Calculated properties

Within r2SCAN+rVV10, the Wulff shape of monoclinic (P21/c) ZrO2 (with water at a chemical potential of -1.5 eV from a free molecule's energy at 0 K, built from the faces (-101), (-111), (001), (010), (011), (100), (101), (110), (111)) (remark: not checked against measurements) is found to have a fraction of the total facet area that is (001) of 10 %.